r2SCAN+rVV10 gives the SiH2Cl2/ZrN(100) adsorption system with a bare substrate (molecular adsorption, coverage 0.73 nm⁻²) (remark: at best metastable, as a reacted form is lower in r2SCAN+rVV10) a shortest bond from adsorbate Cl to surface Zr of 2.69 Å, a shortest bond from adsorbate Si to surface N of 1.73 Å, a largest change in Si-Cl bond length on adsorption of 0.259 Å and a largest change in Si-H bond length on adsorption of 0.048 Å.